Calculated properties

Crystal  Space group  Theory  Remark  ΔE_f [eV per atom]  experiment
tetragonal Pd2Au2Zn  No. 139  r2SCAN  -  -0.33  -
monoclinic SnMoTe4  No. 8  rVV10  -  0.00  -
monoclinic Nb5Mo3C4  No. 8  SG4  -  -0.44  -
orthorhombic Y2Sc2AlN5  No. 71  PET-OMAD-S (machine-learned potential)  -  -1.68  -
tetragonal YAg4Zn2  No. 139  PBEsol  -  -0.21  -
tetragonal HfRhPtSi  No. 119  optB86b-vdW  -  -0.81  -
orthorhombic TaMoCN  No. 44  LDA+SOC  doubtful: it includes the strain energy of another functional's geometry  -0.83  -
K2O  P42/mnm  PBEsol+D3(BJ)  -  -1.25  K2O (cubic, Fm-3m): formation enthalpy -363 kJ/mol
cubic SrNbOsGa  No. 216  HSE06  -  0.28  -
tetragonal V4MoAl  No. 123  r2SCAN+rVV10  -  -0.14  -
CsCl-type PdAl  -  LDA  -  -0.91  PdAl (phase not stated): formation enthalpy -180 kJ/mol, or -0.95 eV/atom
tetragonal SrScNiAs2  No. 119  LDA  doubtful: it includes the strain energy of another functional's geometry  -0.94  -